DFT results

Ti<sub>2</sub>WC<sub>3</sub> (space group P6<sub>3</sub>/mmc, No. 194) by r²SCAN → net moment 0.00 μB per atom
Dy<sub>2</sub>Rh<sub>2</sub>CuBi<sub>2</sub> (space group P-4m2, No. 115) by GGA-PBEsol (remark: 4f moments left out) → net moment 0.00 μB per atom